Computed values

| formula | symmetry | system | functional | remark | result |
|---|---|---|---|---|---|
| In4AlSb5 | I-4m2 | - | r²SCAN | - | mean atomic volume 34.0 Å³ per atom |
| CsAgAsCl6 | C2 | +0.5% uniaxial strain along [001] | r²SCAN | doubtful: the average over energy may be far from the value at the Fermi level itself, and can even change the other way | density of states within about 0.2 eV of the Fermi energy 0.581 states/eV per atom |
| LaCu2InO4 | P-3m1 | - | LDA | - | formation energy -1.77 eV/atom |
| Ba2Zn3Sn | Pmm2 | - | PET-OMat-S (machine-learned potential) | - | lowest zone-centre optic mode frequency (negative when imaginary) 49.41 cm^-1 |
| BeCdSe2 | P-4m2 | - | evGW0@r²SCAN | - | calculated bandgap 2.72 eV |
| Bi2S2Te | I4/mmm | - | SevenNet-0 (machine-learned potential) | - | mean atomic volume 27.4 Å³ per atom |
| Fr2AgGaF6 | Fm-3m | -0.75% biaxial strain in the (111) plane | HSE06+BSE | - | ground-state direct-exciton binding energy 2.186 eV; BSE refractive index at 589 nm 1.620 |
| BSi2P | I-42d | at 8 GPa | r²SCAN | without LO-TO splitting | ω_max(Γ) 820 cm^-1 |
| Ba3Fe2PbO9 | P-3m1 | - | r²SCAN | not the ground state | lowest zone-centre optic mode frequency (negative when imaginary) -191.0 cm^-1 |
| CrNiP | P-62m | - | r²SCAN | - | mean atomic volume 11.9 Å³ per atom |
| AuInAg2 | P4/mmm | - | PET-OMat-S (machine-learned potential) | - | c44 15.96 GPa; Hill-averaged Poisson ratio 0.421; longitudinal acoustic velocity (polycrystalline average) 2.756 km s⁻¹; speed of sound (shear waves, polycrystal) 1.018 km s⁻¹; Debye temperature (elastic) 128.1 K |
| Al2SSe2 | Cc | - | GGA-PBEsol | - | GH 21.76 GPa; Young's modulus E in the Hill approximation 53.00 GPa; Hill-averaged Poisson ratio 0.218; longitudinal acoustic velocity (polycrystalline average) 4.193 km s⁻¹; speed of sound (shear waves, polycrystal) 2.518 km s⁻¹ |
| MoPdGe | P-62m | - | optB88-vdW | doubtful: it includes the strain energy of another functional's geometry | formation energy 0.04 eV/atom |
| Mg2HgZn2Te5 | R3m | at 2 GPa | r²SCAN | - | mean atomic volume 30.6 Å³ per atom |
| Pb2SnSe2Te | P-3m1 | +1.5% biaxial strain in the (10-10) plane | r²SCAN | - | calculated bandgap 0.31 eV |
| ZnCd2HgS3Se | Pm | - | SevenNet-l3i5 (machine-learned potential) | - | K0 52 GPa |
| GaAlN2 | R3m | at 2 GPa | HSE06 | - | calculated bandgap 4.15 eV |
| Ba3B2Hf3O12 | P-62m | - | r²SCAN | - | effective mass of electrons 0.71 m0 |
| V2WSi6 | C222 | - | HSE06 | - | density of states within about 0.2 eV of the Fermi energy 0.252 states/eV per atom |
| CaCuGa2Ge | I4mm | - | MACE-MPA-0 (machine-learned potential) | - | K0 59 GPa |
| InAlS2 | C2 | - | GGA-PBEsol | - | lattice constant a 10.79 Å; b lattice parameter 5.806 Å; c 7.009 Å; ρ 3.362 g/cm3; average nearest-neighbor distance 2.425 Å; angle between the a and c axes of the conventional cell 112.1 ° |
| GdPb3 | R-3m | - | r²SCAN | - | magnetic moment per atom 1.79 Bohr magnetons per atom |
| Ta2NbCN2 | Pm | - | GGA-PBEsol | - | formation energy -0.99 eV/atom |
| Cs3RbAu2As2 | Pm | - | GGA-PBEsol | - | speed of sound (shear waves, polycrystal) 1.040 km s⁻¹; Debye temperature (elastic) 106.8 K |